First-principles data

crystal	system	method	remark	result
SiOCH model surface of methylated a-SiO2 (2.8 Si-CH3/nm², 1.4 OH/nm²)	reaction [C4H11O3Si]* + Ru(tmm)(CO)3 → [C4H11O3Si]Ru(tmm)(CO)2* + CO (Ru(tmm)(CO)3 = tricarbonyl(trimethylenemethane)ruthenium) at a full inhibitor layer of butyltrihydroxysilane (bound by Si(nBu)(OH)3 → SiC4H11O3* + H*; 2.8 per nm²), 1.45 nm² cell	r2SCAN+rVV10	an unconfirmed saddle; one patch of a glass that a learned potential made; the slab may have a lower form	atoms-in-molecules (AIM) charge of the reacting O atom at the transition state -1.49 e; atoms-in-molecules (AIM) charge of the reacting Ru atom at the transition state 0.88 e; atoms-in-molecules (AIM) charge of the reacting C atom at the transition state 1.13 e
amorphous Al2O3 with 7.2 OH per nm², carrying the product of Mo(cht)(CO)3 → Mo(cht)(CO)2* + CO	reaction Mo(cht)(CO)2* + H2 → Mo(cht)(CO)2(H2) (which leaves the surface), 1.11 nm² cell	r2SCAN+rVV10	one patch of a glass that a learned potential made; the slab has a lower form	atoms-in-molecules (AIM) charge of the reacting O atom at the transition state -1.41 e; atoms-in-molecules (AIM) charge of the reacting Mo atom at the transition state 1.43 e